DFT results

Q: What does PBE give for MnNi6AlH (space group F-43m)?
A: The density ρ is 7.80 g/cm³, the signed distance to the hull of all other phases (positive above) is 24 meV/atom, the cohesive energy is 4.49 eV per atom and the DOS at the Fermi level is 0.91 per eV per atom.